First-principles data

Compound	System	Functional	Remark	Result
organosilicate glass (SiCOH) with CH3/Si = 2/3 (Si27C18O45H54 model)	reaction Si-O + CH3OH → Si-OCH3 + H-O of one molecule with one Si-O bond, attack on Si bonded to 4 O, cleaving one typical 1.62 Å bond to O that bridges 2 Si at 139°	r²SCAN+rVV10	this method missed its lab check on reaction energies; the glass is a bond-switching model	reaction energy relative to the gas-phase molecule and the pristine glass (negative = exothermic) 0.01 eV
bare W(110) slab	reaction Hf(NMe2)4 → C8H23HfN4* + H* (by C-H scission; Hf(NMe2)4 = tetrakis(dimethylamido)hafnium) at a full inhibitor layer of 1,3-diisopropylimidazol-2-ylidene (bound by IiPr → C9H15N2* + ½ H2; 1.3 per nm²), less one molecule per cell,, A = 1.48 nm² per cell	r²SCAN+rVV10	not checked against measurements	reaction energy with the products still adsorbed, referenced to the separated reactants -3.81 eV
decomposition of adsorbed SiH2CH3 to adsorbed CH3 and adsorbed SiH2 on the Ru(0001) surface	-	RPBE//rev-vdW-DF2	not checked against measurements; a bond is so stretched that an adsorbate may be little more than its pieces	ΔE of reaction with adsorbates at infinite separation 0.70 eV
clean TiN(100)	reaction Mo(C6H6)2 → C12H11Mo* + H* (by C-H scission, on the surface's metal atoms) at a full inhibitor layer of butanethiol (bound by BuSH → C4H9S* + ½ H2; 5.6 per nm²), less one molecule per cell,, A = 1.78 nm² per cell	rev-vdW-DF2//r²SCAN+rVV10	not checked against measurements; a spectator ligand has slipped on or left its metal; a structure isn't fully relaxed; other bonds change too; the inhibitors move aside, over an unknown barrier; the reference layer relaxed to a lower form	reaction energy with the products still adsorbed, referenced to the separated reactants 3.20 eV
CHNH* ⟶ HCN* + H* at the Si-terminated (011) facet of PtSi (lattice constants b < a < c)	-	rev-vdW-DF2	not checked against measurements	ΔE of reaction with adsorbates at infinite separation -0.03 eV
formation of MoO(HCl)NCl3* from MoO(NH)Cl4* on the Mo/N-terminated (001) surface of β-Mo2N	-	rev-vdW-DF2	this method puts whole depositions too far uphill	ΔE of reaction with adsorbates at infinite separation 0.20 eV
reaction Rh(cod)(Cp)* → Rh(Cp)* + cod* on Rh(211)	cod: 1,5-cyclooctadiene	rev-vdW-DF2	this method puts whole depositions too far uphill	ΔE of reaction with adsorbates at infinite separation -1.55 eV
Al (111) surface, no adsorbates	etch step CCl4(g) → CCl3 (near the surface, with no covalent bond to it) + Cl (on 1 Al) (CCl4 breaking its C-Cl bond), surface area of 1.10 nm² per cell	RPBE//r²SCAN+rVV10	not checked against measurements; the path was followed in a higher electronic state	reaction energy relative to the separated reactants -0.44 eV
H atom transfer from adsorbed CH2NH2 to the Si-terminated NbSi2(10-12) surface, leaving CH2NH*	-	RPBE//rev-vdW-DF2	not checked against measurements	ΔE of reaction with adsorbates at infinite separation 0.02 eV
CH3C(CH2)NCCH2* → CH3C(CH2)N* + CH2C* on Si-terminated NiSi2(111)	-	rev-vdW-DF2	not checked against measurements	ΔE of reaction with adsorbates at infinite separation 0.25 eV
the reaction MoOBr3* → MoOBr2* + Br* on Mo(110) precovered with 8.9 C per nm²	1.12 nm² cell	r²SCAN+rVV10//rev-vdW-DF2	this method puts whole depositions too far uphill; the surface itself rearranges; an adsorbed state may be short-lived; the layer rearranges into a higher form than its reference, and a lower one may exist; the layer rearranges into a lower form than its reference; the layer has a lower arrangement that the search missed; may include a further rebuilding of the surface	ΔE of reaction with adsorbates at infinite separation -1.14 eV
the reaction SiBr3Cl* → SiBr2Cl* + Br* on Si-terminated C49-TiSi2(021) (axes a < c < b)	-	r²SCAN+rVV10//rev-vdW-DF2	not checked against measurements	ΔE of reaction with adsorbates at infinite separation -1.48 eV
hydroxylated (-111) surface of monoclinic ZrO2, with 4.5 bridging OH groups per nm²	reaction O-H* + HfCl4 → O-HfCl3* + HCl at a full inhibitor layer of trimethoxy(propyl)silane (bound by Si(nPr)(OMe)3 + H* → SiC5H13O2* + CH4O; 2.3 per nm²), less one molecule per cell,, A = 1.33 nm² per cell	r²SCAN+rVV10	not checked against measurements	reaction energy with the products still adsorbed, referenced to the separated reactants -2.34 eV; ΔEr for non-interacting reactants going to non-interacting products -1.89 eV
a-SiO2 (4.1 OH/nm²)	reaction O-H* + SiH3(NiPr2) → O-SiH2(NiPr2)* + H2 (SiH3(NiPr2) = (diisopropylamino)silane), A = 1.45 nm² per cell	rev-vdW-DF2//r²SCAN+rVV10	not checked against measurements; one patch of a glass that a learned potential made; the slab has a lower form	ΔEr for non-interacting reactants going to non-interacting products -1.47 eV; ΔEr for non-interacting reactants going to non-interacting products, with the surface annealed -1.58 eV
Al(C2H5)Cl* → AlCl* + C2H5* on Al-terminated Al3Ta(110)	-	optB88-vdW//rev-vdW-DF2	this method puts whole depositions too far uphill	ΔE of reaction with adsorbates at infinite separation 0.62 eV
otherwise Cl-terminated Si(001)-(2×1)	reaction SiHCl(g) → SiHCl* (addition to dangling bonds; the Si atom bridges the two sites) at the two atoms of one dimer (bare Ge and bare Ge), A = 2.36 nm² per surface cell	RPBE//r²SCAN+rVV10	not checked against measurements	reaction energy from separated reactants to product -1.91 eV
Si(100)-(2×1):Br with one Br on each dimer atom	etch step (*Si)2SiBr2 → the surface without it + SiBr2(g) (SiBr2 leaving; once the site has reacted with 1 HBr), surface area of 1.18 nm² per cell	rev-vdW-DF2//r²SCAN+rVV10	not checked against measurements; includes the strain of a crowded layer	ΔEr for forming the adsorbed products, before they desorb 1.33 eV
the reaction Al(CH2CHCH2)(CH3)* → Al(CH2CHCH2)* + CH3* on Al/Co-terminated CoAl(110)	-	RPBE//rev-vdW-DF2	this method puts whole depositions too far uphill	ΔE of reaction with adsorbates at infinite separation 0.41 eV
biaxially strained (+1.5%) clean Si(001)-(2×1)	reaction Al (adatom) + Si (top layer) → Al (top layer) + Si (adatom) (an adatom's exchange into the top layer), A = 2.44 nm² per surface cell	rev-vdW-DF2//r²SCAN+rVV10	not checked against measurements; a bare dimer is flat rather than buckled in some state; on this stretched face a flat dimer may be lower	reaction energy 0.46 eV; reaction energy to the product at the most stable site found 0.24 eV
β-Si3N4(0001) with 6.0 NH2 and 6.0 NH per nm²	reaction N-H* + N-Hf(NEtMe)3* → (N)2Hf(NEtMe)2* + HNEtMe (later ligand exchange; following N-H* + Hf(NEtMe)4 → N-Hf(NEtMe)3* + HNEtMe; the grafted Hf is bonded to one NH and one NH2 of the surface), 1.50 nm² cell	HSE06-D3(BJ)//r²SCAN+rVV10	not checked against measurements	overall reaction energy, products separated 0.34 eV; reaction energy including product desorption, at the best site found 0.24 eV; reaction energy, final state = products on the surface before desorption -0.04 eV; energy of desorption of the gaseous product 0.37 eV
bare Cu(111) slab	reaction [C5H7O2]* + Hf(OtBu)4 → OtBu* + [C5H7O2]Hf(OtBu)3* (Hf(OtBu)4 = tetrakis(tert-butoxo)hafnium) at a full inhibitor layer of acetylacetone (enol) (bound by Hacac → C5H7O2* + ½ H2; 2.7 per nm²), A = 1.48 nm² per cell	rev-vdW-DF2//r²SCAN+rVV10	not checked against measurements; a product has no bond to the surface, and might desorb	reaction energy with the products still adsorbed, referenced to the separated reactants -1.42 eV
decomposition of adsorbed Ni(CO)3 to adsorbed Ni(CO)2 and adsorbed CO on Ni/Si-terminated NiSi(111)	-	rev-vdW-DF2	this method puts whole depositions too far uphill	ΔE of reaction with adsorbates at infinite separation -0.38 eV
OH-terminated a-WO3 (4.1 OH/nm²) as a model for tungsten native oxide	reaction MoO2Br2 → MoO2Br* + Br*, A = 1.46 nm² per cell	HSE06-D3(BJ)//r²SCAN+rVV10	not checked against measurements; a structure isn't fully relaxed; one patch of a glass that a learned potential made	reaction energy with the products still adsorbed, referenced to the separated reactants -0.68 eV
organosilicate glass (SiCOH) with one methyl group to three Si (modelled as Si30C10O55H30)	reaction Si-O + HCl → Si-Cl + H-O of one molecule with one Si-O bond, at one 1.63 Å bond picked as typical, with the attacked Si bonded to 3 O and 1 C, and the leaving O to 2 Si at an angle of 144° to the bond	r²SCAN on r²SCAN+rVV10 geometries	the same calculation in r2SCAN+rVV10 missed its lab check on reaction energies; the glass is a bond-switching model	reaction energy relative to the gas-phase molecule and the pristine glass (negative = exothermic) 1.35 eV